Computed values

formula & symmetry & case & functional & remark & result \\
\hline
tetragonal W₃V₃N₄ & #99 & - & DFT (PBEsol) & - & DOS within ~0.4 eV of E_F 0.494 states/eV per atom \\
hexagonal ordered Sc₁.₅Al₀.₅N & #194 & As substituting for N (AsN), 1 in 16 & hybrid DFT (HSE06) & - & DOS within ~0.4 eV of E_F 0.260 states/eV per atom \\
trigonal AlYSi & #157 & - & WC & - & DOS within ~0.4 eV of E_F 0.417 states/eV per atom \\
triclinic Si₆CSn₄Ge & #1 & As substituting for Sn (AsSn) (site 2 of 4), 1 in 12 & OFR2 & - & DOS within ~0.4 eV of E_F 0.145 states/eV per atom \\
tetragonal Ni₇GeSb₂P₂ & #139 & In substituting for Ge (InGe), 1 in 4 & hybrid DFT (HSE06) & - & DOS within ~0.4 eV of E_F 0.274 states/eV per atom \\
tetragonal Al₂NiIr₂MnTi₂ & #115 & Au substituting for Ir (AuIr) (site 1 of 2), 1 in 8 & r2SCAN+SOC & - & DOS within ~0.4 eV of E_F 0.370 states/eV per atom \\
CoNiAl6 & P-6m2 & - & vdW-DF & - & DOS within ~0.4 eV of E_F 0.344 states/eV per atom \\
trigonal ordered Hf₁.₅Ti₁.₅CN₂ & #156 & Nb substituting for Hf (NbHf) (site 2 of 3), 1 in 12 & HSE12s & - & DOS within ~0.4 eV of E_F 0.244 states/eV per atom \\
cubic BiPd₆O₈ & #225 & neutral Pd vacancy defect (VPd), 30-atom cell & DFT (PBEsol) & - & DOS within ~0.4 eV of E_F 0.252 states/eV per atom \\
B20 AlPt & #198 & Co substituting for Al (CoAl), 1 in 16 & DFT (PBEsol) & - & DOS within ~0.4 eV of E_F 0.358 states/eV per atom; near-E_F spin polarization -18.53 %; cell spin magnetic moment 2.691 μB; largest atomic spin magnetic moment 1.881 μB \\
monoclinic NbHf₆C₄N₃ & #8 & - & hybrid DFT (HSE06) & - & DOS within ~0.4 eV of E_F 0.175 states/eV per atom \\
Ir2AuZn3 & P4/mmm & Al substituting for Zn (next to 4 Au, 4 Ir and 6 Zn), 1 in 12 & DFT (r2SCAN) & doubtful & DOS within ~0.4 eV of E_F 0.243 states/eV per atom \\